Compound & System & Method & Remark & d$_{TS}$(O-C), breaking bond [Å] & ν$_{imag}$ of the transition state (magnitude, slab frozen) [cm⁻¹] & net Bader charge of the adsorbate at the transition state [e] & ZPVE correction to the forward barrier height [eV] \\
\hline
the reaction HCOOH* → CHOH* + O* on Mo(321) precovered with 7.2 Cl per nm² & 1.11 nm² cell & rev-vdW-DF2 & the layer rearranges into a higher form than its reference, and a lower one may exist & 1.86 & 422 & -1.14 & -0.04 \\